{"formula": "TaNi2Se2", "sg": "Pnma", "xc": "r2SCAN+rVV10", "net magnetization [μB per atom]": 0.0}
{"formula": "LiRhTe2", "sg": "R-3m", "xc": "r2SCAN", "net magnetization [μB per atom]": 0.0}